beta-trisilicon tetranitride, initialized in the P63 phase by SevenNet-0 (machine-learned potential) => energy difference ΔE with respect to the P31c phase -4.23 meV/atom
β-germanium(IV) nitride by PBE => energy difference ΔE with respect to the P31c phase 2.71 meV/atom
spinel Sn3N4 [Fd-3m] by PBEsol => energy difference ΔE with respect to the P31c phase -151.8 meV/atom